Computed values

At the WC level, a sheet of Nb3SnSe8 shows a work function of 5.14 eV.
At the revPBE level, a (10-10)-oriented ε-Fe surface (8.5-Å-thick slab) (remark: doubtful) shows a work function of 4.38 eV. In experiments on Fe (α, Im-3m), the work function is 4.48 eV (Richardson work function, not temperature-corrected, thermionic emission).